{"compound": "ordered AgGa0.75Al0.25", "space_group": "C2/m", "method": "r²SCAN", "lightness (L*)": 91, "CIELAB red-green coordinate a*": 0.00, "colour coordinate b*": -1, "C*ab": 1}
{"compound": "Mg4Pt2Zn", "space_group": "R-3m", "method": "r²SCAN", "lightness (L*)": 86, "CIELAB red-green coordinate a*": 2, "colour coordinate b*": 9, "C*ab": 9}
{"compound": "ZrRh4Zn2Ge", "space_group": "P4/mmm", "method": "r²SCAN", "lightness (L*)": 78, "CIELAB red-green coordinate a*": -2, "colour coordinate b*": -1, "C*ab": 2}
{"compound": "NbPd2Pt", "space_group": "I4/mmm", "method": "r²SCAN", "lightness (L*)": 80, "CIELAB red-green coordinate a*": 2, "colour coordinate b*": -6, "C*ab": 7}
{"compound": "La2Ir3AgGa4", "space_group": "P-4m2", "method": "r²SCAN", "lightness (L*)": 79, "CIELAB red-green coordinate a*": -1, "colour coordinate b*": 1, "C*ab": 2}
{"compound": "Ca4Se5Y", "space_group": "I4/mmm", "method": "r²SCAN+rVV10", "lightness (L*)": 40, "CIELAB red-green coordinate a*": 0.00, "colour coordinate b*": -11, "C*ab": 11}
{"compound": "CoMnRhSb", "space_group": "F-43m", "method": "r²SCAN", "lightness (L*)": 76, "CIELAB red-green coordinate a*": -8, "colour coordinate b*": 5, "C*ab": 9}
{"compound": "Au2Sc5Si2", "space_group": "Cmce", "method": "r²SCAN", "lightness (L*)": 75, "CIELAB red-green coordinate a*": 0.00, "colour coordinate b*": 5, "C*ab": 5}